Calculated properties

crystal	symmetry	case	theory	theoretical largest energy gap near the Fermi level [eV]	theoretical HOMO-LUMO gap [eV]
ordered Ga0.5Al0.5N	Cm, #8	neutral Ga on the Al site (GaAl) (site 2 of 3), 36-atom host supercell	HSE06@PBE	4.217	4.217